Simulation summary

splitting of surface-bound Al(C2H5)(acac) into Al(C2H5) and acac adsorbates on the NiAl(110) surface terminated by aluminum and nickel, acac: acetylacetonate by rev-vdW-DF2 (remark: this method missed its lab check) → activation energy from the adsorbed reactant 1.11 eV
the reaction Al(C2H5)F2* → Al(C2H5)F* + F* on Al/Co-terminated CoAl(110) by rev-vdW-DF2 (remark: this method missed its lab check) → activation energy from the adsorbed reactant 0.59 eV, transition-state level on the energy profile, with the gas-phase reactant as zero -1.17 eV
elementary step CH3C* + * → CH3* + C* on Rh(111) by RPBE//rev-vdW-DF2 → activation energy from the adsorbed reactant 1.80 eV
loss of one H atom from adsorbed CH2 to the Ni/Si-terminated NiSi(111) surface, leaving CH* and H* by r2SCAN+rVV10//rev-vdW-DF2 (remark: the same calculation in rev-vdW-DF2 missed its lab check) → activation energy from the adsorbed reactant 1.37 eV
reaction Ru(Me-amd)2* → Ru(CH3NC(CH3)NCH2)(Me-amd)* + H* on Al-terminated RuAl(100), Me-amd: N,N'-dimethylacetamidinate by rev-vdW-DF2 (remark: this method missed its lab check; the barrier may be too low, as DFT didn't follow the whole path) → activation energy from the adsorbed reactant 1.47 eV
*CH2C → *CHC + *H on TaSi2(10-12) (Si-terminated) by optB88-vdW//rev-vdW-DF2 (remark: the same calculation in rev-vdW-DF2 missed its lab check; the surface itself rearranges) → activation energy from the adsorbed reactant 1.12 eV
reaction IrO(cod)* → Ir(cod)* + O* on Ir(111), cod: 1,5-cyclooctadiene by rev-vdW-DF2 (remark: this method missed its lab check) → activation energy from the adsorbed reactant 0.07 eV
reaction Si(CH3)2(N(C(CH3)(NCH(CH3)2))(CH(CH3)2))* → Si(CH3)(N(C(CH3)(NCH(CH3)2))(CH(CH3)2))* + CH3* on Cu(111) by rev-vdW-DF2 (remark: this method missed its lab check; a lower path, on which other bonds change too, may exist; the barrier may be too low, as DFT didn't follow the whole path) → activation energy from the adsorbed reactant 1.54 eV
CH2N* dissociation to HCN* + H* at the (0001) surface of ruthenium by RPBE//rev-vdW-DF2 → activation energy from the adsorbed reactant 0.99 eV
dissociation of adsorbed SiClOH into SiOH* and Cl* on Si-terminated t-MoSi2(112) (tetragonal) by rev-vdW-DF2 (remark: this method missed its lab check) → activation energy from the adsorbed reactant 0.35 eV
Mo(CH2CHCHCH2)3* dissociation to Mo(CH2CHCHCH2)2(CH2CHCCH2)* + H* at the (110) surface of molybdenum by optB88-vdW//rev-vdW-DF2 (remark: the same calculation in rev-vdW-DF2 missed its lab check) → activation energy from the adsorbed reactant 0.52 eV, transition-state level on the energy profile, with the gas-phase reactant as zero -5.19 eV
*SiHCl → *SiCl + *H on Mo3Si(110) (Si-terminated) by rev-vdW-DF2 (remark: this method missed its lab check; the top lies below the separated reactants or products) → activation energy from the adsorbed reactant 0.17 eV
the reaction CHC* → C2* + H* on Co/Si-terminated CoSi(100) precovered with 13.7 Si per nm², 1.17 nm² cell by RPBE//rev-vdW-DF2 → activation energy from the adsorbed reactant 1.94 eV, difference in gas-referenced transition-state energy between the covered and clean surfaces (covered − clean) 0.82 eV
SiCl2CH3* dissociation to SiClCH3* + Cl* at the (110) surface of tungsten by optB88-vdW//rev-vdW-DF2 (remark: the same calculation in rev-vdW-DF2 missed its lab check; further bonds break past the saddle) → activation energy from the adsorbed reactant 0.07 eV
Cp ligand loss from Al(N(CH3)2)2(Cp)* to give Al(N(CH3)2)2* and adsorbed Cp on the Al/Ir-terminated (110) surface of IrAl by optB88-vdW//rev-vdW-DF2 (remark: the same calculation in rev-vdW-DF2 missed its lab check; the barrier may be too low, as DFT didn't follow the whole path) → activation energy from the adsorbed reactant 0.44 eV, transition-state level on the energy profile, with the gas-phase reactant as zero -2.93 eV
splitting of surface-bound Al(CH3CH(CH2)CH3)F into adsorbed Al(CH3CH(CH2)CH3) and one fluorine adatom on an Al3Ta(110) slab terminated by aluminum by r2SCAN+rVV10//rev-vdW-DF2 (remark: the same calculation in rev-vdW-DF2 missed its lab check; the top lies below the separated reactants or products) → activation energy from the adsorbed reactant 0.68 eV
CH2CHCHN(CH2)CH2(ads) → CH2NCH2(ads) + CH2CHCH(ads) on NiSi2(111) with Si termination by optB88-vdW//rev-vdW-DF2 (remark: the same calculation in rev-vdW-DF2 missed its lab check) → activation energy from the adsorbed reactant 1.39 eV
surface reaction cyclo[CH(SiCl3)CHCHCHCH](ads) → Cp(ads) + SiCl3(ads) on Si-terminated C49-TiSi2(021) (a < c < b setting) by rev-vdW-DF2 (remark: this method missed its lab check; a much lower path may exist; DFT didn't follow the whole path) → activation energy from the adsorbed reactant 1.35 eV, transition-state level on the energy profile, with the gas-phase reactant as zero 0.14 eV
CH2OH(ads) → CHOH(ads) + H(ads) on Si-terminated PtSi(011) (axes b < a < c) by RPBE//rev-vdW-DF2 (remark: the barrier may be too low, as DFT didn't follow the whole path) → activation energy from the adsorbed reactant 1.46 eV
loss of one H atom from adsorbed CHCHCHC to the N/Ti-terminated TiN(100) surface, leaving CCHCHC* and H* by RPBE//rev-vdW-DF2 → activation energy from the adsorbed reactant 1.84 eV
formation of MoOCl3* and NH2* from MoO(NH2)Cl3* on the Mo/N-terminated (001) facet of β-phase Mo2N by rev-vdW-DF2 (remark: this method missed its lab check) → activation energy from the adsorbed reactant 0.87 eV
reaction cyclo[C(CH2CH3)CH2CH2CHCH]* → EtCpH* + H* on Co/Si-terminated CoSi2(110), EtCpH: 1-ethylcyclopentadiene by rev-vdW-DF2 (remark: this method missed its lab check) → activation energy from the adsorbed reactant 0.66 eV
AlHI_ad → AlH_ad + I_ad on Al-terminated γ-TiAl (110) by optB88-vdW//rev-vdW-DF2 (remark: the same calculation in rev-vdW-DF2 missed its lab check) → activation energy from the adsorbed reactant 0.13 eV
dissociation of adsorbed CH3CCH into adsorbed CH3CC and adsorbed H on the Ru/Si-terminated (110) surface of CsCl-type RuSi by optB88-vdW//rev-vdW-DF2 (remark: the same calculation in rev-vdW-DF2 missed its lab check) → activation energy from the adsorbed reactant 0.99 eV, transition-state level on the energy profile, with the gas-phase reactant as zero -0.70 eV